Calculated properties

amorphous Si40Al31Hf29 oxide / r²SCAN+rVV10 (remark: a learned potential made the glass) / volumetric mass density 4.59 g/cm3
non-crystalline Si27.9Sc3.8Y2.8O65.6 / a learned potential / density (d) 2.516 g/cm3 / atomic density 67.412 atoms/nm³ / average cation coordination number 4.298